Calculated properties

Within rev-vdW-DF2, H2 adsorbed on Si-terminated MnP-type RhSi(011) (axes b < a < c) precovered with 15.2 H per nm² (1.58 nm² cell) is found to have a net Bader charge on the adsorbate of -0.01 e, a work function change on adsorption of -0.02 eV and a highest harmonic wavenumber of the adsorbate of 4273 cm-1.